Simulation summary

Calculations on interstitial O near the interface of SiO2 on Si0.5Ge0.5(001) strained to Si (0.9 Å into the Si0.5Ge0.5 from interface 2, bonded to 1 Ge + 1 Si at charge 0, bonded to 2 Si at charge -2) with HSE06 (remark: one site in one model; one charge is only metastable; its rebonding leaves an atom further out short of a bond; its depth differs with its charge; this method missed its lab check) yield a Franck–Condon (vertical) charge transition level, -1 → -2, above the Si0.5Ge0.5 valence band edge of 0.93 eV, a relaxation energy after the vertical transition from charge -1 to -2 of 0.09 eV and a configuration-coordinate difference ΔQ between the -1 and -2 charge states of 2.0 amu^½ Å.